{"compound": "Cd2ZnS3", "space_group": "Imm2", "system": "neutral Cd on the Zn site, 30-atom supercell, referenced to the pure elements", "method": "r2SCAN", "formation energy [eV]": 0.3}
{"compound": "2H-tantalum diselenide", "system": "neutral interstitial O atom, supercell size: 24 atoms, chemical potential limit: Ta-rich", "method": "PBE", "remark": "doubtful: it includes the strain energy of another functional's geometry", "formation energy [eV]": -1.0}
{"compound": "In2AlP2Sb", "space_group": "I4mm", "system": "neutral interstitial H atom, 30-atom supercell, referenced to the pure elements", "method": "r2SCAN+D3(BJ)+SOC", "remark": "doubtful: it includes the strain energy of another functional's geometry", "formation energy [eV]": -0.2}
{"compound": "rhombohedral indium(III) oxide", "system": "neutral O monovacancy, supercell size: 30 atoms, chemical potential limit: O-rich", "method": "MACE-MPA-0 (machine-learned potential)", "formation energy [eV]": 4.2}